DFT results

| compound | space group | method | magnetization M [μ_B/atom] |
|---|---|---|---|
| ZrU₄C₃ | No. 166 | r2SCAN | 0.00 |
| KCdInAs2 | I-4m2 | r2SCAN+rVV10 | 0.00 |
| AlOCl | No. 29 | HSE06+D3 | 0.00 |
| CrFeMgO₄ | No. 74 | PBE | 0.29 |